{"compound": "a-Si3N4 with 4.3 NH2/nm² and 4.3 NH/nm²", "system": "etch step (*N)2SiF2 + HF(g) + NH3(g) → (*N)SiF3 + *NH + NH3(g) (HF breaking the Si-N back bond, with NH3 as the proton's relay; once the site has reacted with 1 HF), Si site, starting coordination 2 F (1.59, 1.61 Å) + 2 N (1.73, 1.75 Å), rupture of the 1.75 Å bond, lateral cell area 1.16 nm²", "method": "transition-state theory on r2SCAN+rVV10", "remark": "this method missed its lab check on barriers; a lower path may exist; a proton is already shared or passed in the adsorbed state; its edge-sharing tetrahedra may be unusually reactive; one patch of a glass that a learned potential made; one site of one small amorphous model; the surface is metastable, as it has a lower form", "log₁₀[k(250 °C)/s⁻¹] for reaction from the adsorbed complex": -1.4, "log₁₀[k(600 °C)/s⁻¹] for reaction from the adsorbed complex": 3.9}